* tetragonal Al<sub>4</sub>CuRh [P4/mmm, #123]: SevenNet-l3i5 (machine-learned potential) volume 16.9 Å^3/atom
* orthorhombic Sn<sub>2</sub>Ag<sub>3</sub>Ni<sub>3</sub> [Amm2, #38], -2% biaxial strain in the (001) plane: PET-OMat-S (machine-learned potential) volume 16.0 Å^3/atom
* trigonal MoHfN<sub>2</sub> [P-3m1, #164], +0.8% biaxial strain in the (11-20) plane: GGA-PBE volume 11.1 Å^3/atom
* monoclinic PtWHf<sub>2</sub>Si<sub>4</sub> [Pm, #6]: PET-OMat-S (machine-learned potential) volume 16.3 Å^3/atom
* monoclinic SnSi<sub>2</sub>Ge<sub>3</sub> [Cm, #8], Imm2 order: GGA-PBE volume 24.3 Å^3/atom
* PbSn4Se5 [I4/mmm]: LAK volume 30.5 Å^3/atom
* monoclinic ordered W<sub>0.75</sub>Mo<sub>0.25</sub> [P2/m, #10], +0.75% uniaxial strain along [100]: DFT-LDA volume 15.4 Å^3/atom
* AgAl3 [C2/m], -0.8% biaxial strain in the (001) plane: EAM (force field) volume 16.5 Å^3/atom